Simulation summary

Within CCSD(T) with measured sublimation enthalpies, the reaction Pt(CH3)2(cod)(g) + 29 H2O2(g) → Pt(s) + 10 CO2(g) + 38 H2O(g) (cod: 1,5-cyclooctadiene) is found to have a ΔH_298K for the reaction of -96.91 eV.
the reaction MoO2Br2(g) + 5/3 BH3(g) → Mo(s) + 2/3 BBr3(g) + BH2OH(g) + H2O(g) was studied in ωB97M-V with measured sublimation enthalpies (remark: this method missed its lab check), where its ΔH_298K for the reaction equals -3.79 eV.
Within CCSD(T) with measured sublimation enthalpies, the reaction WBr₅(g) + 5 Zn(C₂H₅)₂(g) → W(s) + 5 Zn(C₂H₅)Br(g) + 5 C₂H₄(g) + 5/2 H₂(g) is found to have a ΔH_298K for the reaction of -1.76 eV.
the deposition of MoSi$_{2}$(s) from MoCl$_{4}$(g) and 8 SiH$_{2}$I$_{2}$(g), releasing 4 SiI$_{4}$(g), 2 SiCl$_{2}$(g) and 8 H$_{2}$(g) was studied in ωB97M(2) with measured sublimation enthalpies and rev-vdW-DF2's formation energy of the solid (remark: the same calculation in ωB97M-V missed its lab check), where its ΔH_298K for the reaction equals -2.13 eV.
the reaction NiCp(NO)(g) + 5 HCOOH(g) → Ni(s) + 10 CO(g) + 15/2 H2(g) + NO(g) was studied in ωB97M(2) with measured sublimation enthalpies (remark: the same calculation in ωB97M-V missed its lab check), where its ΔH_298K for the reaction equals 8.16 eV.
Within ωB97M-V with measured sublimation enthalpies, the reaction Ir(hfac)(CO)2(g) + 5/2 O2(g) → Ir(s) + 5/2 CF2O(g) + 2 CO2(g) + 5/2 CO(g) + HF(g) (hfac: hexafluoroacetylacetonate) (remark: this method missed its lab check) is found to have a ΔH_298K for the reaction of -9.89 eV.
Within CCSD(T) with measured sublimation enthalpies and rev-vdW-DF2's formation energy of the solid, the reaction 5 Ti(C6H6)2(g) + 3 Si2H6(g) → Ti5Si3(s) + 10 C6H6(g) + 3 H2(g) + 3 SiH4(g) is found to have a ΔH_298K for the reaction of -6.50 eV.
the reaction Rh(EtCp)(chd)(g) + 69/2 O3(g) → Rh(s) + 13 CO2(g) + 69/2 O2(g) + 17/2 H2O(g) (chd: 1,3-cyclohexadiene) was studied in ωB97M(2) with measured sublimation enthalpies (remark: the same calculation in ωB97M-V missed its lab check), where its ΔH_298K for the reaction equals -138.50 eV.